Task: estimate the transition-state theory on r²SCAN+rVV10 result for tetrakis(dimethylamido)hafnium adsorbed on methylated amorphous SiO2 with 2.8 × 10¹⁴ Si-CH3/cm² and 1.4 × 10¹⁴ OH/cm² (SiOCH model) (lateral cell area 1.45 nm², under 10 Pa of gas) (remark: not checked against measurements; one patch of a glass that a learned potential made; the slab may have a lower form).
Answer: lg θeq for molecular adsorption at 250 °C, with no reactions considered -7.8